{"compound": "amorphous InGaZnO_x (In/Ga/Zn molar ratio 1/1/2)", "system": "O atom (bonded to 1 In and 3 Zn; 3.52 Å from the defect) at interstitial H (charge +1; as a hydroxyl; nearest metals Zn at 2.3 Å, In at 2.5 Å, Zn at 2.6 Å, In at 2.7 Å and Zn at 3.2 Å)", "method": "DFT (r2SCAN)", "remark": "not checked against measurements; a learned potential made the glass; without the cell's charged background, about 0.2 eV higher per unit of positive charge; with the core hole its sign may differ", "initial-state O 1s binding energy relative to the average for oxygen in the defect-free film [eV]": 0.13, "ΔE_B(O 1s, initial state) with respect to the same site in the defect-free cell [eV]": 0.14}
{"compound": "indium zinc oxide (amorphous, 1 In per 5 Zn)", "system": "O atom (bonded to 4 Zn; 3.39 Å from the defect) at an O vacancy (charge 0; the missing O was bonded to 1 In and 4 Zn; nearest metals Zn at 1.7 Å, Zn at 1.7 Å, In at 2.3 Å, Zn at 2.3 Å and Zn at 2.4 Å)", "method": "DFT (r2SCAN)", "remark": "not checked against measurements; a learned potential made the glass; it may ionize in a larger cell; with the core hole its sign may differ", "initial-state O 1s binding energy relative to the average for oxygen in the defect-free film [eV]": -0.06, "ΔE_B(O 1s, initial state) with respect to the same site in the defect-free cell [eV]": 0.09}
{"compound": "amorphous InGaZnO_x (In/Ga/Zn molar ratio 2/1/2)", "system": "O atom (bonded to 1 In and 3 Zn; 3.98 Å from the defect) at interstitial H (charge +1; as a hydroxyl; nearest metals Zn at 2.5 Å, Zn at 2.6 Å, In at 2.8 Å, Zn at 2.9 Å and Zn at 3.0 Å)", "method": "DFT (r2SCAN)", "remark": "not checked against measurements; a learned potential made the glass; without the cell's charged background, about 0.2 eV higher per unit of positive charge; with the core hole its sign may differ", "initial-state O 1s binding energy relative to the average for oxygen in the defect-free film [eV]": -0.01, "ΔE_B(O 1s, initial state) with respect to the same site in the defect-free cell [eV]": 0.16}
{"compound": "amorphous In-Ga oxide (In:Ga = 2:1)", "system": "O atom (bonded to 2 In and 1 Ga; 2.75 Å from the defect) at an O vacancy holding one H (charge -1; as H on metal; the missing O was bonded to 2 In and 1 Ga; nearest metals In at 1.8 Å, In at 2.2 Å, Ga at 2.9 Å, Ga at 3.2 Å and Ga at 3.2 Å)", "method": "DFT (r2SCAN)", "remark": "not checked against measurements; a learned potential made the glass; it may ionize in a larger cell; metals trap two of the electrons, and in HSE06 such forms are almost never as stable as charge +1; without the cell's charged background, about 0.2 eV higher per unit of positive charge; with the core hole its sign may differ", "initial-state O 1s binding energy relative to the average for oxygen in the defect-free film [eV]": -0.12, "ΔE_B(O 1s, initial state) with respect to the same site in the defect-free cell [eV]": 0.24}
{"compound": "glassy InGaZnO4", "system": "O atom (bonded to 3 In and 1 Ga; 2.98 Å from the defect) at interstitial H (charge -1; as H on metal; nearest metals Zn at 1.6 Å, In at 2.1 Å, Zn at 2.8 Å, In at 3.0 Å and Ga at 3.3 Å)", "method": "DFT (r2SCAN)", "remark": "not checked against measurements; a learned potential made the glass; usually not the lowest form at this charge; without the cell's charged background, about 0.2 eV higher per unit of positive charge; with the core hole its sign may differ", "initial-state O 1s binding energy relative to the average for oxygen in the defect-free film [eV]": -0.29, "ΔE_B(O 1s, initial state) with respect to the same site in the defect-free cell [eV]": 0.13}
{"compound": "amorphous InGaZnO_x (In/Ga/Zn molar ratio 1/3/2)", "system": "O atom (bonded to 1 In and 2 Ga; 3.17 Å from the defect) at interstitial H (charge +1; as a hydroxyl; nearest metals Zn at 2.5 Å, In at 2.7 Å, Zn at 2.8 Å, Ga at 3.0 Å and Zn at 3.0 Å)", "method": "DFT (r2SCAN)", "remark": "not checked against measurements; a learned potential made the glass; without the cell's charged background, about 0.2 eV higher per unit of positive charge; with the core hole its sign may differ", "initial-state O 1s binding energy relative to the average for oxygen in the defect-free film [eV]": 0.07, "ΔE_B(O 1s, initial state) with respect to the same site in the defect-free cell [eV]": 0.15}
{"compound": "indium zinc oxide (amorphous, 1 In per 3 Zn)", "system": "O atom (bonded to 1 In and 3 Zn; 3.76 Å from the defect) at an O vacancy (charge +2; the missing O was bonded to 3 In and 1 Zn; nearest metals In at 2.0 Å, In at 2.2 Å, In at 2.6 Å, Zn at 2.8 Å and Zn at 2.9 Å)", "method": "DFT (r2SCAN)", "remark": "not checked against measurements; a learned potential made the glass; includes a lasting rearrangement of the glass; without the cell's charged background, about 0.2 eV higher per unit of positive charge; with the core hole its sign may differ", "initial-state O 1s binding energy relative to the average for oxygen in the defect-free film [eV]": 0.34, "ΔE_B(O 1s, initial state) with respect to the same site in the defect-free cell [eV]": -0.08}
{"compound": "amorphous InGaZnO_x (In/Ga/Zn molar ratio 2/1/3)", "system": "O atom (bonded to 1 In, 1 Ga and 2 Zn; 3.31 Å from the defect) at interstitial H (charge -1; as H on metal; nearest metals In at 1.7 Å, Ga at 2.6 Å, Zn at 2.7 Å, Ga at 2.8 Å and Zn at 3.1 Å)", "method": "DFT (r2SCAN)", "remark": "not checked against measurements; a learned potential made the glass; usually not the lowest form at this charge; includes a lasting rearrangement of the glass; without the cell's charged background, about 0.2 eV higher per unit of positive charge; with the core hole its sign may differ", "initial-state O 1s binding energy relative to the average for oxygen in the defect-free film [eV]": 0.33, "ΔE_B(O 1s, initial state) with respect to the same site in the defect-free cell [eV]": 0.22}
{"compound": "amorphous InGaZnO_x (In/Ga/Zn molar ratio 3/1/2)", "system": "O atom (bonded to 1 Ga and 2 Zn; to 2 Ga and 2 Zn without the defect; 2.43 Å from the defect) at interstitial H (charge -1; as a hydroxyl; nearest metals Zn at 2.4 Å, Zn at 2.4 Å, In at 2.6 Å, In at 2.7 Å and In at 2.9 Å)", "method": "DFT (r2SCAN)", "remark": "not checked against measurements; a learned potential made the glass; the structure isn't a minimum in HSE06; it may ionize in a larger cell; metals trap two of the electrons, and in HSE06 such forms are almost never as stable as charge +1; includes a lasting rearrangement of the glass; without the cell's charged background, about 0.2 eV higher per unit of positive charge; with the core hole its sign may differ", "initial-state O 1s binding energy relative to the average for oxygen in the defect-free film [eV]": -0.17, "ΔE_B(O 1s, initial state) with respect to the same site in the defect-free cell [eV]": -0.78}
{"compound": "amorphous In-Ga-Zn oxide (In:Ga:Zn = 1:1:4)", "system": "O atom (bonded to 3 Zn; 3.01 Å from the defect) at an O vacancy holding two H (charge 0; as two H on metals; the missing O was bonded to 4 Zn; nearest metals Zn at 1.9 Å, Zn at 2.0 Å, Zn at 2.1 Å, Zn at 2.1 Å and Zn at 3.7 Å)", "method": "DFT (r2SCAN)", "remark": "not checked against measurements; a learned potential made the glass; includes a lasting rearrangement of the glass; with the core hole its sign may differ", "initial-state O 1s binding energy relative to the average for oxygen in the defect-free film [eV]": -0.13, "ΔE_B(O 1s, initial state) with respect to the same site in the defect-free cell [eV]": 0.16}
{"compound": "amorphous InGaZnO_x (In/Ga/Zn molar ratio 1/3/6)", "system": "O atom (bonded to 1 In and 2 Ga; to 1 In, 2 Ga and 1 Zn without the defect; 2.38 Å from the defect) at an O vacancy (charge +2; the missing O was bonded to 1 Ga and 3 Zn; nearest metals Zn at 2.1 Å, Zn at 2.4 Å, Ga at 2.5 Å, Ga at 2.9 Å and Zn at 3.2 Å)", "method": "DFT (r2SCAN)", "remark": "not checked against measurements; a learned potential made the glass; the structure isn't a minimum in HSE06; includes a lasting rearrangement of the glass; without the cell's charged background, about 0.2 eV higher per unit of positive charge; with the core hole its sign may differ", "initial-state O 1s binding energy relative to the average for oxygen in the defect-free film [eV]": 0.02, "ΔE_B(O 1s, initial state) with respect to the same site in the defect-free cell [eV]": -0.28}
{"compound": "amorphous InGaZnO_x (In/Ga/Zn molar ratio 5/1/3)", "system": "O atom (bonded to 2 In and 2 Zn; 3.04 Å from the defect) at an O vacancy (charge 0; the missing O was bonded to 2 In and 2 Zn; nearest metals Zn at 1.7 Å, Zn at 1.8 Å, In at 2.4 Å, In at 2.7 Å and Zn at 2.7 Å)", "method": "DFT (r2SCAN)", "remark": "not checked against measurements; a learned potential made the glass; with the core hole its sign may differ", "initial-state O 1s binding energy relative to the average for oxygen in the defect-free film [eV]": 0.48, "ΔE_B(O 1s, initial state) with respect to the same site in the defect-free cell [eV]": 0.12}
{"compound": "glassy Ga2O3", "system": "O atom (of a hydroxyl; neighbours Ga at 1.97 Å (which has 5 O), Ga at 2.14 Å (5 O), Ga at 2.16 Å (4 O); H at 1.001 Å; 1.0 Å from the defect) at interstitial H (charge -1; as a hydroxyl; nearest metals Ga at 2.6 Å, Ga at 2.6 Å, Ga at 2.8 Å, Ga at 2.8 Å and Ga at 2.9 Å)", "method": "DFT (r2SCAN)", "remark": "not checked against measurements; a learned potential made the glass; metals trap two of the electrons, and in HSE06 such forms are almost never as stable as charge +1; without the cell's charged background, about 0.2 eV higher per unit of positive charge; with the core hole its sign may differ", "initial-state O 1s binding energy relative to the average for oxygen in the defect-free film [eV]": 0.20, "ΔE_B(O 1s, initial state) with respect to the same site in the defect-free cell [eV]": -0.55}
{"compound": "indium gallium oxide (amorphous, 1 In per 5 Ga)", "system": "O atom (bonded to 3 Ga; 3.55 Å from the defect) at interstitial H (charge +1; as a hydroxyl; nearest metals Ga at 2.4 Å, Ga at 2.5 Å, In at 2.7 Å, Ga at 2.8 Å and Ga at 3.0 Å)", "method": "DFT (r2SCAN)", "remark": "not checked against measurements; a learned potential made the glass; without the cell's charged background, about 0.2 eV higher per unit of positive charge; with the core hole its sign may differ", "initial-state O 1s binding energy relative to the average for oxygen in the defect-free film [eV]": -0.22, "ΔE_B(O 1s, initial state) with respect to the same site in the defect-free cell [eV]": 0.37}
{"compound": "glassy In2O3", "system": "O atom (bonded to 4 In; to 3 In without the defect; 2.67 Å from the defect) at interstitial H (charge -1; as H on metal; nearest metals In at 2.0 Å, In at 2.0 Å, In at 2.6 Å, In at 2.8 Å and In at 3.4 Å)", "method": "DFT (r2SCAN)", "remark": "not checked against measurements; a learned potential made the glass; usually not the lowest form at this charge; without the cell's charged background, about 0.2 eV higher per unit of positive charge; with the core hole its sign may differ", "initial-state O 1s binding energy relative to the average for oxygen in the defect-free film [eV]": 0.09, "ΔE_B(O 1s, initial state) with respect to the same site in the defect-free cell [eV]": 0.17}
{"compound": "amorphous Ga-Zn oxide (Ga:Zn = 2:1)", "system": "O atom (bonded to 1 Ga and 3 Zn; 3.87 Å from the defect) at an O vacancy holding two H (charge +2; as one H on metal and a hydroxyl; the missing O was bonded to 3 Ga; nearest metals Ga at 1.6 Å, Ga at 2.0 Å, Ga at 2.7 Å, Ga at 3.4 Å and Ga at 3.4 Å)", "method": "DFT (r2SCAN)", "remark": "not checked against measurements; a learned potential made the glass; includes a lasting rearrangement of the glass; without the cell's charged background, about 0.2 eV higher per unit of positive charge; with the core hole its sign may differ", "initial-state O 1s binding energy relative to the average for oxygen in the defect-free film [eV]": 0.35, "ΔE_B(O 1s, initial state) with respect to the same site in the defect-free cell [eV]": 0.00}